DFT results

We ran PBE+D3(BJ) on Ga$_{4}$Se$_{3}$S (P3m1, No. 156) (ε$_{biax}$ = -3.6% in the (0001) plane) and found that its strain normal to the (0001) plane is 2.105 %.
When Ge$_{9}$Si$_{5}$ (R3m, No. 160) (ε$_{biax}$ = -0.8% in the (0001) plane) is calculated with DFT (PBEsol), the strain normal to the (0001) plane is 0.317 %.
When Hf$_{3}$CN$_{2}$ (P$\bar{3}$m1, No. 164) (ε$_{biax}$ = -1.6% in the (0001) plane) is calculated with DFT (PBE), the strain normal to the (0001) plane is 1.089 %.
When WC-type NbN (ε$_{biax}$ = -0.8% in the (0001) plane) is calculated with DFT (PBE), the strain normal to the (0001) plane is 0.283 %.
We ran DFT (PBE) on KYS2 (R-3m) (+1.5% biaxial strain in the (0001) plane) and found that its strain normal to the (0001) plane is -0.931 %.
We ran DFT (PBEsol) on delafossite CuInO2 (R-3m) (-1% biaxial strain in the (0001) plane) and found that its strain normal to the (0001) plane is 0.653 %.
When MoP (P$\bar{6}$m2, No. 187) (ε$_{biax}$ = +1.2% in the (0001) plane) is calculated with DFT (PBEsol), the strain normal to the (0001) plane is -0.738 %.
We ran DFT (PBE) on 2H-CuGaO$_{2}$ (P6$_{3}$/mmc, No. 194) (ε$_{biax}$ = -1% in the (0001) plane) and found that its strain normal to the (0001) plane is 0.411 %.
We ran DFT (PBEsol) on Cu$_{2}$CdSnO$_{4}$ (P$\bar{3}$m1, No. 164) (ε$_{biax}$ = +3.6% in the (0001) plane) and found that its strain normal to the (0001) plane is -2.638 %.
When GeBi$_{2}$I$_{2}$ (R$\bar{3}$m, No. 166) (ε$_{biax}$ = +2.4% in the (0001) plane) is calculated with PBE+D3(BJ), the strain normal to the (0001) plane is -1.920 %.
We ran DFT (PBEsol) on Bi$_{2}$MnFeO$_{6}$ (R3, No. 146) (ε$_{biax}$ = +1.5% in the (0001) plane) and found that its strain normal to the (0001) plane is -1.923 %.
When In$_{6}$WO$_{12}$ (R$\bar{3}$, No. 148) (ε$_{biax}$ = +1.5% in the (0001) plane) is calculated with DFT (PBEsol), the strain normal to the (0001) plane is -1.283 %.
We ran PBE+D3(BJ) on TaMoSe$_{4}$ (P$\bar{6}$m2, No. 187) (ε$_{biax}$ = +2% in the (0001) plane) and found that its strain normal to the (0001) plane is -1.598 %.
We ran DFT (PBEsol) on K$_{5}$AgS$_{3}$ (P$\bar{6}$2m, No. 189) (ε$_{biax}$ = +1.5% in the (0001) plane) and found that its strain normal to the (0001) plane is 0.003 %.
When 8H-SiC (P6$_{3}$mc, No. 186) (ε$_{biax}$ = -1.5% in the (0001) plane) is calculated with DFT (PBE), the strain normal to the (0001) plane is 0.317 %.
When Cd$_{4}$S$_{3}$Se (P3m1, No. 156) (ε$_{biax}$ = -0.5% in the (0001) plane) is calculated with DFT (PBE), the strain normal to the (0001) plane is 0.432 %.
We ran PBE+D3(BJ) on PtTe (R$\bar{3}$m, No. 166) (ε$_{biax}$ = +2% in the (0001) plane) and found that its strain normal to the (0001) plane is -2.384 %.
When TaMo3S8 (P-6m2) (-1.5% biaxial strain in the (0001) plane) is calculated with r2SCAN+D3(BJ), the strain normal to the (0001) plane is 0.500 %.
We ran r2SCAN meta-GGA on LiBiTi$_{2}$O$_{6}$ (R3, No. 146) (ε$_{biax}$ = -1% in the (0001) plane) and found that its strain normal to the (0001) plane is 0.519 %.
When Hf$_{9}$W$_{4}$S (P6$_{3}$/mmc, No. 194) (ε$_{biax}$ = -1% in the (0001) plane) is calculated with DFT (PBEsol), the strain normal to the (0001) plane is 0.956 %.
We ran rev-vdW-DF2 on NbMoSSe$_{3}$ (P3m1, No. 156) (ε$_{biax}$ = +1% in the (0001) plane) and found that its strain normal to the (0001) plane is -0.425 %.
When InGaSSe (P3m1, No. 156) (ε$_{biax}$ = -1.2% in the (0001) plane) is calculated with PBE+D3(BJ), the strain normal to the (0001) plane is 0.766 %.
When InGaS2 (P-6m2) (+0.75% biaxial strain in the (0001) plane) is calculated with PBE+D3(BJ), the strain normal to the (0001) plane is -0.459 %.
We ran DFT (PBEsol) on HfZrTiN$_{3}$ (P3m1, No. 156) (ε$_{biax}$ = +1.5% in the (0001) plane) and found that its strain normal to the (0001) plane is -1.232 %.
When AgAlTe$_{2}$ (P$\bar{3}$m1, No. 164) (ε$_{biax}$ = +3% in the (0001) plane) is calculated with DFT (PBE), the strain normal to the (0001) plane is -3.010 %.
We ran DFT (PBEsol) on MgZn$_{2}$In$_{2}$O$_{6}$ (R3m, No. 160) (ε$_{biax}$ = +1.6% in the (0001) plane) and found that its strain normal to the (0001) plane is -1.369 %.
We ran rev-vdW-DF2 on MoSeTe (P-6m2) (-1% biaxial strain in the (0001) plane) and found that its strain normal to the (0001) plane is 0.483 %.
When Zr4InAlN2 (P-6m2) (-1% biaxial strain in the (0001) plane) is calculated with DFT (PBEsol), the strain normal to the (0001) plane is 0.849 %.
We ran DFT (PBE) on VAl$_{3}$O$_{6}$ (R3, No. 146) (ε$_{biax}$ = -3% in the (0001) plane) and found that its strain normal to the (0001) plane is 1.998 %.
We ran DFT (PBEsol) on InAlSb2 (P3m1) (+0.5% biaxial strain in the (0001) plane) and found that its strain normal to the (0001) plane is -0.255 %.
When Hf2S (P63/mmc) (-2.4% biaxial strain in the (0001) plane) is calculated with DFT (PBE), the strain normal to the (0001) plane is 1.705 %.
We ran PBE+D3(BJ) on VTaSe$_{4}$ (P$\bar{6}$m2, No. 187) (ε$_{biax}$ = -3% in the (0001) plane) and found that its strain normal to the (0001) plane is 1.332 %.